PBEsol+U run on CsNiCl3 (P6_3/mmc) finished: net magnetic moment μ = 0.4 Bohr magnetons per atom
r2SCAN meta-GGA run on CsMg2V3O10 (P4/mmm) finished: net magnetic moment μ = 0.0 Bohr magnetons per atom
DFT-LDA run on WVS2Se2 (P-6m2) finished: net magnetic moment μ = 0.0 Bohr magnetons per atom
DFT (PBE) run on Co4FePt3 (I4/mmm), +3% biaxial strain in the (001) plane, other dimensions held finished: net magnetic moment μ = 1.4 Bohr magnetons per atom
DFT (PBEsol) run on VMoO5 (P4/n) (remark: doubtful: the cells may differ in a second way, such as a distortion that only some of them made, so their differences needn't come from the stated change) finished: net magnetic moment μ = 0.1 Bohr magnetons per atom
DFT-LDA run on HfVSn2S8 (C2/m), on the lattice of TiVSn2S8 finished: net magnetic moment μ = 0.1 Bohr magnetons per atom
PBE0 run on Li7Mn4CoO12 (C2), +2% biaxial strain in the (001) plane, other dimensions held (remark: not the ground state) finished: net magnetic moment μ = 0.6 Bohr magnetons per atom
r2SCAN meta-GGA run on SmLaRh2Pt2 (Imm2), +3% biaxial strain in the (001) plane, other dimensions held (remark: doubtful: the cells may be in different spin or electronic states, so their differences needn't come from the stated change) finished: net magnetic moment μ = 1.0 Bohr magnetons per atom
r2SCAN meta-GGA run on PbNi2V2O8 (R-3) finished: net magnetic moment μ = 0.0 Bohr magnetons per atom
PBE+U run on Na3Ba2VO6 (Fddd) finished: net magnetic moment μ = 0.0 Bohr magnetons per atom
DFT (PBE) run on YFeGa3Ge (I4mm) finished: net magnetic moment μ = 0.0 Bohr magnetons per atom
optB88-vdW run on MnPtAl4 (I422), on the lattice of MnCuAl4 finished: net magnetic moment μ = 0.2 Bohr magnetons per atom
RPBE run on D03 Fe3Ga, on the lattice of Fe3Al finished: net magnetic moment μ = 1.6 Bohr magnetons per atom
BLYP run on Mn2SeTe (P-6m2), +1% biaxial strain in the (11-20) plane, other dimensions held finished: net magnetic moment μ = 0.0 Bohr magnetons per atom
MS2 run on BiVS4 (P-6m2), spins ferromagnetic finished: net magnetic moment μ = 0.2 Bohr magnetons per atom
DFT-LDA run on Cu2FeSnS4 (I-42m), +4.5% uniaxial strain along [110], other dimensions held finished: net magnetic moment μ = 0.5 Bohr magnetons per atom
r2SCAN meta-GGA run on AgFeCo4O8 (R3m) finished: net magnetic moment μ = 0.1 Bohr magnetons per atom
DFT (PBE) run on CoNi2Cu3 (Pmmm), -2% uniaxial strain along [010] finished: net magnetic moment μ = 0.5 Bohr magnetons per atom
rev-vdW-DF2 run on HfVS3Se, ultrathin sheet, on the lattice of HfSnS3Se finished: net magnetic moment μ = 0.2 Bohr magnetons per atom
DFT (PBE) run on MnFeNi6 (P4/mmm), +1.2% biaxial strain in the (001) plane finished: net magnetic moment μ = 1.2 Bohr magnetons per atom
DFT-LDA run on Sr2TiRuO6 (I4/m), +0.8% biaxial strain in the (001) plane finished: net magnetic moment μ = 0.2 Bohr magnetons per atom
DFT (PBEsol) run on Pt5Co4Pd (P4/m), on the lattice of Fe5Co4Pd finished: net magnetic moment μ = 0.5 Bohr magnetons per atom
PBE+U run on Mg8CoNiO10 (P1) finished: net magnetic moment μ = 0.1 Bohr magnetons per atom
r2SCAN meta-GGA run on Ba5VSn4O15 (Cmmm) finished: net magnetic moment μ = 0.0 Bohr magnetons per atom
DFT-LDA run on CoO (P4_2/mmc) finished: net magnetic moment μ = 0.2 Bohr magnetons per atom
DFT (PBE) run on TiYSc2O6 (R32), at 15 GPa finished: net magnetic moment μ = 0.1 Bohr magnetons per atom
TPSS run on Al5Co2MnPtCu (Pm) finished: net magnetic moment μ = 0.2 Bohr magnetons per atom
HSE06 hybrid DFT run on MnTe2 (Pa-3) finished: net magnetic moment μ = 1.3 Bohr magnetons per atom
DFT (PBE) run on monoclinic Cr3Se4 finished: net magnetic moment μ = 1.4 Bohr magnetons per atom
DFT (PBE) run on ScFe6Ge6 (P6/mmm), spins ferromagnetic finished: net magnetic moment μ = 0.8 Bohr magnetons per atom
DFT (PBEsol) run on AuMnSb (I-4m2) finished: net magnetic moment μ = 0.0 Bohr magnetons per atom
r2SCAN+rVV10 run on VReSe4 (P-6m2), on the lattice of WReSe4 finished: net magnetic moment μ = 0.3 Bohr magnetons per atom